Calculated properties

According to TASK, V_Ge near the pseudomorphic Ge/Si(001) interface (2.2 Å into the Ge from interface 1, Ge coordination 4) (remark: one site in one model; one charge is only metastable; the same calculation in HSE06 missed its lab check) has a 0/-1 CTL with respect to the VBM of Ge of -0.08 eV.
According to r²SCAN, a Ge vacancy defect near the (001) Ge/HfO2 interface (site coordinated to 4 Ge in the Ge layer, 7.5 Å below its upper (001) interface with HfO2 (interface 1)) (remark: one site in one model; one charge is only metastable; includes a wider rearrangement of the stack; a nearby site is lower; a lower state of another sort isn't counted; the same calculation in HSE06 missed its lab check) has a +1/0 CTL with respect to the VBM of Ge of -0.47 eV.
At the HSE level, a Ge dangling bond (backed by three Ge) with B in place of the Ge near the interface of GeO2 on Ge(001) (0.8 Å into the Ge from interface 1) (remark: one site in one model; this method missed its lab check) shows a 0/-1 CTL with respect to the VBM of Ge of 0.34 eV.
At the HISS level, an O vacancy near the interface of Al2O3 on Ge(001) (6.0 Å into the amorphous Al2O3 from interface 1, the upper (001) face of Ge against Al2O3, at a site bonded to 3 Al) (remark: one site in one model; one charge is only metastable; includes a wider rearrangement of the stack; the same calculation in HSE06 missed its lab check) shows a +1/0 CTL with respect to the VBM of Ge of 1.62 eV.